{"compound": "O interstitial near the amorphous ZrO₂/amorphous Al₂O₃ interface", "system": "at a depth of 5.5 Å in amorphous Al₂O₃ from interface 1, bonded to 2 Al + 1 O for q = 0 and to 4 Al for q = -2", "method": "TASK", "remark": "one site in one model; includes a wider rearrangement of the stack; not converged with the cell's size; the same calculation in HSE06 missed its lab check", "defect level (0/-2) above E_V of a-ZrO₂ [eV]": 0.92}
{"compound": "missing O atom near the interface of amorphous ZrO₂ with amorphous SiO₂", "system": "distance to interface 2 = 5.6 Å, in a-SiO₂, Si coordination number 2", "method": "DFT-r2SCAN", "remark": "one site in one model; includes a wider rearrangement of the stack; not converged with the cell's size; the same calculation in HSE06 missed its lab check", "defect level (+2/0) above E_V of a-ZrO₂ [eV]": 1.86}